Stillinger-Weber (force field) predicts that ordered ZnS$_{0.6}$Se$_{0.2}$Te$_{0.2}$ (space group R3m, rhombohedral) ((10$\bar{1}$0) in-plane biaxial strain of +3%, no out-of-plane cell relaxation) has a lowest optical phonon at the zone centre (negative if imaginary) of 41.43 cm⁻¹.

DFT-r2SCAN gives CaRuO$_{4}$ (space group I4$_{1}$/a, tetragonal) (+0.5% (001) biaxial strain) a largest spin moment on one atom of 0.905 μB, an energy relative to the unstrained cell of 0.349 meV/atom and a mean in-plane stress, positive in tension of 0.858 GPa.

r2SCAN+D3(BJ) gives CsYHgBr$_{6}$ (space group P312, trigonal) a lowest optical phonon at the zone centre (negative if imaginary) of 24.45 cm⁻¹, a mean electronic relative permittivity of 3.103, a long-wavelength refractive index (mean over directions) of 1.762 and a birefringence (extraordinary less ordinary index) of -0.157.

DFT-HSE06 gives AgCuTl$_{2}$Te$_{4}$ (space group I$\bar{4}$, tetragonal) (constrained to the AgCuIn$_{2}$Te$_{4}$ lattice) a theoretical band gap of 0.00 eV.